Simulation summary

With PBEsol, we obtain for CsGdO2 (P63/mmc) ((0001) plane strained biaxially by +1.5%) a cell volume per atom of 19.0 Å^3/atom.
With r2SCAN+D3(BJ), we obtain for GeSSe (P2) a cell volume per atom of 24.2 Å^3/atom.
With r²SCAN, we obtain for CoAu3C6N6 (P-31m) (remark: doubtful: two programs disagree under PBEsol) a cell volume per atom of 18.5 Å^3/atom.
Calculations on Pb4Cu4TeSSe4 (P-1) with MACE-MPA-0 (machine-learned potential) yield a cell volume per atom of 24.5 Å^3/atom.